Q: What does r2SCAN+rVV10 give for LiSnN (10-10) (space group P63mc)?
A: The IP is 4.0 eV.

Task: estimate the r²SCAN result for pyrite-type PtP2 (space group Pa-3).
Answer: compression modulus 192 GPa

Task: estimate the r2SCAN+rVV10 result for MgZnSi2As4 (space group I-4).
Answer: net magnetization 0.0 Bohr magnetons per atom

Q: What does the study of a defect (r2SCAN+rVV10, against HSE06's band edges) give for P on Se's site in monoclinic As2Se3 (space group P21/c)?
A: The defect formation energy (DFE) with EF at the center of the band gap, under defect-favoring growth conditions is 0.96 eV.

Q: What does r2SCAN+U give for Sr4CuFe3O12 (space group Im-3m)?
A: The highest magnetic moment on any atom is 3.24 Bohr magnetons, the volume magnetization μ0M is 0.51 T and the absolute spin polarisation at the Fermi level is 35 %.

Task: estimate the r²SCAN result for the neutral gallium vacancy in Y2Ir2Ga (space group Immm).
Answer: vacancy-induced change in total magnetic moment 0.00 Bohr magnetons

Q: What does r²SCAN give for Hf2Zr2Co2In5 (space group P2/m)?
A: The density is 9.26 g/cm³, the E_hull (compound itself excluded from the hull) is 1 meV/atom, the cohesive energy is 4.52 eV/atom and the N(EF) is 0.31 per eV per atom.

Task: estimate the HSE06 result for KCu2VS4 (space group Ama2).
Answer: calculated electronic band gap 2.2 eV